DFT results

Q: What does r2SCAN give for Sn2PbSi (space group P-6m2) (-2% axial strain in the [0001] direction)?
A: The strain energy is 3.307 meV/atom and the uniaxial tensile stress (negative in compression) is -1.754 GPa.

Task: estimate the MEAM (force field) result for VPd7 (space group I4/mmm) (-1% axial strain in the [110] direction).
Answer: strain energy 0.795 meV/atom and uniaxial tensile stress (negative in compression) -1.793 GPa

Q: What does r2SCAN give for Cs3NaMoWO8 (space group P3m1) (+1% biaxial strain parallel to (0001))?
A: The strain energy is 0.818 meV/atom and the average in-plane stress (tensile positive) is 0.627 GPa.

Q: What does PET-MAD-S 1.6 (machine-learned potential) give for ordered Ga0.25Al0.75N (space group C2/m) (-0.5% biaxial strain parallel to (001))?
A: The strain energy is 0.666 meV/atom and the average in-plane stress (tensile positive) is -2.572 GPa.

Task: estimate the HSE06 result for Mg2NiN2 (space group C2/m) (+3% biaxial strain parallel to (001), zero out-of-plane strain).
Answer: strain energy 18.37 meV/atom and average in-plane stress (tensile positive) 7.495 GPa

Task: estimate the r2SCAN result for ordered In0.25Al0.75N (space group P3m1) (+1% axial strain in the [0001] direction).
Answer: strain energy 1.171 meV/atom and uniaxial tensile stress (negative in compression) 3.322 GPa

Task: estimate the PET-OMAD-S (machine-learned potential) result for ordered Ga0.5Al0.5P (space group R-3m) (+2% biaxial strain parallel to (0001)).
Answer: strain energy 8.094 meV/atom and average in-plane stress (tensile positive) 3.031 GPa

Q: What does TM give for MgAl2Se4 (space group I-42m) (+3% biaxial strain parallel to (001))?
A: The strain energy is 10.60 meV/atom and the average in-plane stress (tensile positive) is 2.218 GPa.